Calculated properties

G₀W₀@r2SCAN (with r2SCAN's spin-orbit coupling added) run on PbTlBrCl₂ [Cmcm] finished: calculated direct QP gap (G₀W₀+SOC) = 3.93 eV, calculated difference between the direct and fundamental band gaps (G0W0+SOC) = 0.32 eV